{"formula": "monoclinic hafnium oxide", "sg": "P2_1/c, monoclinic", "case": "O vacancy complexed with substitutional Nb on the Hf site, O sublattice position coordinated by 4 Hf atoms, mean separation 2.20 Å, total spin magnetization 0 μB (charge state +1), 1 μB (charge state 0)", "xc": "DD-r2SCAN", "remark": "such values missed their lab check", "E_em^vert (e⁻ capture, initial q = +1) [eV]": 1.46, "vertical excitation energy from the defect level to the CBM, initial charge state 0 [eV]": 3.19}